Simulation summary

| compound | space group | system | theory | remark | result |
|---|---|---|---|---|---|
| zinc-blende AlP | F-43m | B on Al's site, neutral, 1e20 defects/cm³ | r2SCAN + T-matrix and Boltzmann transport | this method missed its lab check | ⟨τph-def⁻¹⟩ at 1 THz (IFC perturbation only) 0.036 ns⁻¹; ⟨τph-def⁻¹⟩ at 1.5 THz (IFC perturbation only) 0.20 ns⁻¹; ⟨τph-def⁻¹⟩ at 2 THz (IFC perturbation only) 0.80 ns⁻¹; ⟨τph-def⁻¹⟩ at 3 THz (IFC perturbation only) 7.3 ns⁻¹; ⟨τph-def⁻¹⟩ at 4 THz (IFC perturbation only) 37 ns⁻¹; ⟨τph-def⁻¹⟩ at 6 THz (IFC perturbation only) 88 ns⁻¹ |
| adsorbate-free TiN(100) paired with non-crystalline SiO2 bearing 4.1 OH per square nanometre | - | initial uptake of tricarbonyl(trimethylenemethane)ruthenium after the inhibitor CF3COOH (100 Pa; a full layer wherever it stays), at 10 Pa precursor | transition-state theory on r2SCAN+rVV10 (no better than guessing on published processes) | this method missed its lab check on sticking probabilities; first steps on ideal surfaces, not a film's selectivity; one patch of a glass that a learned potential made; the reference surface relaxed to a lower form; the slab has a lower form; this approach missed its lab check on selectivity; uptake on TiN(100) may be too low | orders of magnitude in uptake-rate ratio, TiN(100) over SiO2, at 150 °C -63.1 |
| thermal ALD recipe for Rh on Rh(111) (Rh(Me-amd)(CO)2 pulse, purge, (CH3)3CNH2 pulse, purge) | - | doses: 10 Pa for 2 s then 100 Pa for 10 s, with 5 s purges, Me-amd: N,N'-dimethylacetamidinate | a mean-field microkinetic model on RPBE//rev-vdW-DF2 (worse than guessing on published processes) | this model missed its lab check; the model has no sink for the precursor's carbon, so any that stays limits growth; unlimited, CVD-like growth from an endless supply of gas, with solid C favoured | net areal density of Rh atoms added per cycle at 100 °C 0.93 atoms/nm² |
| TaN(100) (cubic, clean, distorted) | - | C atom (in C5H7O; bonded to O and 2 C) of reacted acetylacetone (enol) (split into C5H7O (on Ta) and OH (on Ta)), adsorbate coverage of 0.65 per nm² | PBEsol ΔSCF on r2SCAN+rVV10 geometries | its lab check passed, but had no case like this; the thin slab distorts; the surface is metastable, as it has a lower form; the slab is probably too thin, so it may be 0.4 eV off; other products may be lower | C 1s core-level binding energy relative to EF (calibrated against one experimental peak) 285.23 eV |
| gas-phase dissociative electron attachment e⁻ + ZnEt(NEt2) → ZnEt + NEt2⁻ | - | - | PBE0-D3(BJ)//ωB97X-D3(BJ) | not checked against measurements | thermodynamic energy threshold E_thr at 0 K 2.27 eV |
| the reaction SiHOC(CH3)(CHC(CH3)(O))* → acac* + SiH* on Mo(110) | - | acac: acetylacetonate | rev-vdW-DF2 | - | O–Si distance in the transition state, breaking bond 2.21 Å; imaginary frequency of the transition state (magnitude, rigid slab) 99 cm-1; net adsorbate charge at the transition state from Bader analysis -1.74 e; ZPVE correction to the forward barrier height -0.01 eV |
| InF3(01-12) | - | ligand transfer F* + SiHCl(CH3)2 → Cl* + SiHF(CH3)2, which hands Cl to a top In atom (originally bonded to 6 F), 1.17 nm² cell | transition-state theory on HSE06-D3(BJ)//r2SCAN+rVV10 | r2SCAN+rVV10 missed its lab check on barriers | log10 of the rate of passing over the activation barrier in s⁻¹ per available site, gas reactant at 1 Torr, 150 °C 3.8; log10 of the rate of passing over the activation barrier in s⁻¹ per available site, gas reactant at 1 Torr, 250 °C 3.4; log10 of the rate of passing over the activation barrier in s⁻¹ per available site, gas reactant at 1 Torr, 350 °C 3.1; log10 k_ads→TS (s⁻¹) at 150 °C, adsorbed state as reactant 10.6; log10 k_ads→TS (s⁻¹) at 250 °C, adsorbed state as reactant 11.2; log10 k_ads→TS (s⁻¹) at 350 °C, adsorbed state as reactant 11.5 |
| SiH4 adsorbed on GaAs(100)-(2×2), ending in As-S pairs | - | adsorbed without dissociation, 0.78/nm² | ωB97M-V//r2SCAN+rVV10 | not checked against measurements | adsorption energy, negative when adsorption is favourable -0.37 eV |
| gaseous NiH | - | name: nickel monohydride | CCSD(T)//ωB97X-D3(BJ) | not checked against measurements; a ground state's spin is unsure | adiabatic electron affinity 0.43 eV; vertical detachment energy of the anion 0.52 eV |
| gaseous SnMe2(OMe) | - | name: methoxodimethyltin | binary-encounter-Bethe (BEB) theory on Hartree-Fock orbitals with an ωB97M-V threshold | not checked against measurements | peak electron-impact total ionization cross section (TICS) 14.2 Å²; electron energy E_max at peak ionization cross section 72 eV |
| C-type Sc2O3 | - | Mg dopant on a Sc site, Wyckoff position 24d, coordinated by 6 O at an average distance of 2.12 Å | r2SCAN with HSE06 band edges + a polaron self-interaction correction | a charge may not be stable; such peaks were too low in GaN; this method missed its lab check on levels | emission peak energy for radiative electron capture in charge state 0 3.50 eV |
| aqueous half-reaction [MoOF(OH)2(H2O)2] + H⁺ + e⁻ ⇌ [MoF(OH)3(H2O)2] | - | - | r2SCAN-D4/SMD//B3LYP-D4 with 12 explicit outer waters | the method's mean absolute error on like measurements is 0.30 V | standard electrode potential vs SHE -0.64 V |
| β-Si3N4(0001) with 6.0 NH2/nm² and 6.0 NH/nm² | - | loss peak (mostly the antisymmetric N-H stretch of weakly hydrogen-bonded NH2 bonded to Hf and Si) in the infrared difference spectrum (after less before, reacting groups only, field normal to the surface, 20 cm-1 line width) of the step N-HfCl3* + NH3 → N-HfCl2(NH2)* + HCl (earlier: HfCl4 binds at N-H and loses Cl as HCl), cell covering 1.5 square nanometres | r2SCAN+rVV10 | not checked against measurements; the product may have lower forms | integrated IR intensity of a single line as high as the loss peak, per cell 12 km/mol |
| amorphous mixed oxide of indium, gallium and zinc in the atomic proportions 1:4:1 | - | Ga atom (neighbours O at 1.83, 1.96, 1.98 and 2.05 Å; H at 1.67 Å; nearest metal Zn at 2.99 Å; 1.67 Å from the defect) at an O vacancy holding one H (charge -1; as H on metal; the missing O was bonded to 3 Ga; nearest metals Ga at 1.8 Å, Ga at 2.0 Å, Ga at 2.3 Å, In at 2.8 Å and Ga at 2.9 Å) | r2SCAN ΔSCF | not checked against measurements; a learned potential made the glass; metals trap two of the electrons, and in HSE06 such forms are almost never as stable as charge +1; includes a lasting rearrangement of the glass; without the cell's charged background, about 0.2 eV higher per unit of positive charge | EB(Ga 2p) − ⟨EB(Ga 2p, defect-free film)⟩ 0.34 eV |
| amorphous mixed oxide of indium, gallium and zinc in the atomic proportions 1:1:4 | - | O atom (bonded to 4 Zn at 1.90 to 2.07 Å), undefected host, quenched structure no. 2 | r2SCAN with semicore states | such values missed their lab check; a learned potential made the glass | nuclear quadrupole coupling constant C_Q of ¹⁷O -1.69 MHz |
| non-crystalline InGaZnO4 | - | O atom (neighbours Ga at 1.91 Å (which has 5 O), In at 2.11 Å (5 O), In at 2.15 Å (6 O); 2.41 Å from the defect) at an O vacancy (charge 0; the missing O was bonded to 1 In and 3 Ga; nearest metals Ga at 1.8 Å, Ga at 2.3 Å, Ga at 2.3 Å, In at 2.4 Å and Ga at 3.6 Å), convolved with a 1 eV broadening function, energies calibrated on the observed peak of ZnO | LAK with a full core hole on r2SCAN geometries | such values missed their lab check; a learned potential made the glass; it may ionize in a larger cell | O K-edge XAS peak position (5th of 5 peaks) 544.9 eV |
| SiH2F-H + CH3CO3H reaction (Si–H oxidation, aqueous) | - | 1 M etchant, +3 explicit H2O, multi-step oxidation | B3LYP-D4/C-PCM | this method missed its lab check | Gibbs free energy rise ΔG (25 °C, between the two barrier-defining points of ωB97M-V) 72.6 kJ/mol |
| unimolecular decomposition of ReO2F2(g) to ReO2F(g) and F(g) | - | - | ωB97M-V//ωB97X-D3(BJ) | not checked against measurements | bond dissociation energy D_0 4.18 eV |
| diamond-cubic Ge | Fd-3m | interstitial Cu, charge +1, no free-carrier scattering, 1e20 defects/cm³ | HSE06 (partly with r2SCAN force constants) + T-matrix and Boltzmann transport | the same calculation in r2SCAN missed its lab check on dopants that give free carriers; rough, as an atom is too loosely held to be harmonic; rough, as it relaxed to another structure than r2SCAN's; that move may be an artifact of one k-point | phonon thermal conductivity kph at 300 K for a Casimir length of 20 nm 6.92 W m-1 K-1; phonon thermal conductivity kph at 300 K for a Casimir length of 100 nm 12.9 W m-1 K-1; phonon thermal conductivity kph at 300 K for a Casimir length of 1000 nm 20.3 W m-1 K-1 |
| glassy Zn2SiO4 | - | reaction Zn-O + H2O → Zn-OH + H-O of one molecule with one Zn-O bond, lowest among the bonds of this kind examined | r2SCAN+rVV10 | this method missed its lab check on reaction energies; a learned potential made the glass; the search is unsure in glasses with a metal; includes a settling of the glass itself | overall reaction energy from the free gas molecule and guest-free glass to the product (negative if downhill) -1.61 eV |
| pair of neutral Zr and Ba atoms in vacuum | - | head-on approach along the lowest potential curve found, at the stated c.m. energy | scalar-relativistic Hartree-Fock | not checked against measurements | r_min(E = 1000 eV) 0.712 Å; r_min(E = 3000 eV) 0.508 Å |
| gas-phase reaction Hf(CF3)Cl3 → HfCl3 + CF3 | - | - | PBE0-D3(BJ) | not checked against measurements | reaction enthalpy for bond cleavage at 298 K 282.0 kJ/mol; ΔrS(298 K, 1 bar) 170 J/(mol K) |
| antipolar orthorhombic (Pbca) ZrO2 with Lu on 12.5% of the cation sites and Nb on 12.5% of the cation sites | - | stress-free, one quasi-random Zr24Lu4Nb4O64 cell | r2SCAN+rVV10 | not checked against measurements | total energy difference with respect to the polar Pca2_1 polymorph -12.9 meV per formula unit |
| wurtzite CdS | P6_3mc | Al dopant on a Cd site | HSE | this method missed its lab check | maximum stable charge state 1 e; minimum stable charge state 0.00 e |